First-principles data

Ti4In9Hg [Pm], far pair by r2SCAN => shortest Hg–Hg distance 4.851 Å